Computed values

ZrTa4N (I4/mmm), spin-orbit: if heavy by the Boltzmann equation for a metal (on r2SCAN's electron-phonon coupling, with PBEsol's spin-orbit correction) => resistivity due to phonon scattering at 300 K, calculated with the r2SCAN functional and any correction for spin-orbit interaction 25.64 μΩ·cm, r2SCAN electron-phonon resistivity at 300 K in the lowest-resistivity direction, including any SOC correction 21.16 μΩ·cm, resistivity anisotropy ρ_max/ρ_min (r2SCAN, with any spin-orbit correction) 2.10, electron mean free path λ at 300 K (r2SCAN, with any SOC correction) 3.8 nm, electron Drude lifetime τ_D at T = 300 K from r2SCAN, with spin–orbit correction if any 7.2 fs, r2SCAN resistivity of a square wire of width 8 nm at 300 K, including any spin-orbit correction 29.4 μΩ·cm
LiTiPd6 (Fm-3m), spin-orbit: if heavy by phonons alone in r2SCAN, at 300 K => resistivity due to phonon scattering at 300 K, calculated with the r2SCAN functional and any correction for spin-orbit interaction 22.41 μΩ·cm, electron mean free path λ at 300 K (r2SCAN, with any SOC correction) 6.3 nm
Ba2PdGa7 (P4mm), spin-orbit: if heavy by phonons alone in r2SCAN, at 300 K => resistivity due to phonon scattering at 300 K, calculated with the r2SCAN functional and any correction for spin-orbit interaction 30.30 μΩ·cm, electron mean free path λ at 300 K (r2SCAN, with any SOC correction) 6.6 nm
Ti3GaC (Cmcm), spin-orbit: if heavy by phonons alone in r2SCAN, at 300 K => resistivity due to phonon scattering at 300 K, calculated with the r2SCAN functional and any correction for spin-orbit interaction 29.87 μΩ·cm, electron mean free path λ at 300 K (r2SCAN, with any SOC correction) 4.3 nm
Zr2TcIn (Fm-3m), spin-orbit: if heavy by phonons alone in r2SCAN, at 300 K => resistivity due to phonon scattering at 300 K, calculated with the r2SCAN functional and any correction for spin-orbit interaction 71.90 μΩ·cm, electron mean free path λ at 300 K (r2SCAN, with any SOC correction) 3.6 nm
BaCuGa (P6_3/mmc), spin-orbit: if heavy by phonons alone in r2SCAN, at 300 K => resistivity due to phonon scattering at 300 K, calculated with the r2SCAN functional and any correction for spin-orbit interaction 45.42 μΩ·cm, electron mean free path λ at 300 K (r2SCAN, with any SOC correction) 3.7 nm
Ni5Zn2Sn (Cmmm), spin-orbit: if heavy by the Boltzmann equation for a metal (on r2SCAN's electron-phonon coupling, with PBEsol's spin-orbit correction) => resistivity due to phonon scattering at 300 K, calculated with the r2SCAN functional and any correction for spin-orbit interaction 12.50 μΩ·cm, r2SCAN electron-phonon resistivity at 300 K in the lowest-resistivity direction, including any SOC correction 10.12 μΩ·cm, resistivity anisotropy ρ_max/ρ_min (r2SCAN, with any spin-orbit correction) 2.17, electron mean free path λ at 300 K (r2SCAN, with any SOC correction) 18.4 nm, Drude relaxation time at 300 K 38.6 fs, r2SCAN resistivity of a square wire of width 8 nm at 300 K, including any spin-orbit correction 30.6 μΩ·cm
MnP-type PtGe (Pnma), spin-orbit: if heavy by the Boltzmann equation for a metal (on r2SCAN's electron-phonon coupling, with PBEsol's spin-orbit correction) => resistivity due to phonon scattering at 300 K, calculated with the r2SCAN functional and any correction for spin-orbit interaction 27.57 μΩ·cm, e-ph-limited resistivity at 300 K, minimised over current direction 23.33 μΩ·cm, resistivity anisotropy ρ_max/ρ_min 1.35, electron mean free path λ at 300 K (r2SCAN, with any SOC correction) 7.5 nm, electron Drude lifetime τ_D at T = 300 K from r2SCAN, with spin–orbit correction if any 9.8 fs, r2SCAN resistivity of a square wire of width 8 nm at 300 K, including any spin-orbit correction 42.7 μΩ·cm
Th2Ge3Sb (Amm2), spin-orbit: if heavy by the Boltzmann equation for a metal (on r2SCAN's electron-phonon coupling, with PBEsol's spin-orbit correction) => resistivity due to phonon scattering at 300 K, calculated with the r2SCAN functional and any correction for spin-orbit interaction 32.27 μΩ·cm, e-ph-limited resistivity at 300 K, minimised over current direction 22.24 μΩ·cm, resistivity anisotropy ρ_max/ρ_min 4.88, electron mean free path λ at 300 K (r2SCAN, with any SOC correction) 7.8 nm, electron Drude lifetime τ_D at T = 300 K from r2SCAN, with spin–orbit correction if any 11.5 fs, r2SCAN resistivity of a square wire of width 8 nm at 300 K, including any spin-orbit correction 40.1 μΩ·cm
Ba2Ag2Sn (Immm), spin-orbit: if heavy by the Boltzmann equation for a metal (on r2SCAN's electron-phonon coupling, with PBEsol's spin-orbit correction) => resistivity due to phonon scattering at 300 K, calculated with the r2SCAN functional and any correction for spin-orbit interaction 52.73 μΩ·cm, e-ph-limited resistivity at 300 K, minimised over current direction 30.11 μΩ·cm, resistivity anisotropy ρ_max/ρ_min 3.31, electron mean free path λ at 300 K (r2SCAN, with any SOC correction) 13.4 nm, electron Drude lifetime τ_D at T = 300 K from r2SCAN, with spin–orbit correction if any 21.5 fs, r2SCAN resistivity of a square wire of width 8 nm at 300 K, including any spin-orbit correction 50.0 μΩ·cm
Zr2Be2Tl (P4/mbm), spin-orbit: if heavy by the Boltzmann equation for a metal (on r2SCAN's electron-phonon coupling, with PBEsol's spin-orbit correction) => resistivity due to phonon scattering at 300 K, calculated with the r2SCAN functional and any correction for spin-orbit interaction 42.54 μΩ·cm, e-ph-limited resistivity at 300 K, minimised over current direction 28.83 μΩ·cm, resistivity anisotropy ρ_max/ρ_min 1.94, electron mean free path λ at 300 K (r2SCAN, with any SOC correction) 5.7 nm, electron Drude lifetime τ_D at T = 300 K from r2SCAN, with spin–orbit correction if any 12.9 fs, r2SCAN resistivity of a square wire of width 8 nm at 300 K, including any spin-orbit correction 43.9 μΩ·cm
LiSc3O4 (I4/mmm), spin-orbit: if heavy by phonons alone in r2SCAN, at 300 K => resistivity due to phonon scattering at 300 K, calculated with the r2SCAN functional and any correction for spin-orbit interaction 18.13 μΩ·cm, electron mean free path λ at 300 K (r2SCAN, with any SOC correction) 7.1 nm
HfTa3C4 (R-3m), spin-orbit: if heavy by the Boltzmann equation for a metal (on r2SCAN's electron-phonon coupling, with PBEsol's spin-orbit correction) => resistivity due to phonon scattering at 300 K, calculated with the r2SCAN functional and any correction for spin-orbit interaction 26.84 μΩ·cm, r2SCAN electron-phonon resistivity at 300 K in the lowest-resistivity direction, including any SOC correction 26.41 μΩ·cm, resistivity anisotropy ρ_max/ρ_min (r2SCAN, with any spin-orbit correction) 1.05, electron mean free path λ at 300 K (r2SCAN, with any SOC correction) 4.3 nm, Drude relaxation time at 300 K 4.87 fs, r2SCAN resistivity of a square wire of width 8 nm at 300 K, including any spin-orbit correction 39.9 μΩ·cm